DFT results

Sc3IrGa2Al3 (P-62m), (10-10) surface, 11.5 Å film / r2SCAN / surface energy: 1.7 J/m2
Au6CuAl2 (Fmmm), (001) surface, 12.4 Å film / EAM (force field) / surface energy: 1.0 J/m2
SrCa2Al (P4/mmm), (110) surface, 5.3 Å film / vdW-DF3-opt2 (remark: doubtful: it includes the strain energy of another functional's geometry) / surface energy: 0.6 J/m2
Ru-Rh compound RuRh2 (I4/mmm), (001) face, 5.7 Å thin film / r2SCAN / surface energy: 2.5 J/m2